Al2Ga2TeSeS2 (space group Pm) by RPA@r²SCAN -> energy of mixing from GaAlTeS and GaAlSeS in the P3m1 structure 3.815 meV/atom